DFT results

* Tutton salt Rb2Mn(SO4)2·6H2O: r2SCAN+U formation energy -1.5 eV/atom
* ordered CsI0.75Br0.25 [Cmmm]: r2SCAN+rVV10 formation energy -1.8 eV/atom
* Sr2MgZn4Sn3 [P-4m2]: r2SCAN formation energy -0.4 eV/atom
* C12H10Ho2O16 [P-1]: r2SCAN+rVV10 formation energy -1.3 eV/atom
* TlYGeTe3 [P2_1/m]: r2SCAN+rVV10 formation energy -0.8 eV/atom
* Li5GeP3 [P21/c]: r2SCAN formation energy -0.6 eV/atom
* Rb2Ga2As2O [C2/m]: r2SCAN+rVV10 formation energy -1.0 eV/atom
* CaPt2Ga2 [I4/mmm]: r2SCAN formation energy -0.9 eV/atom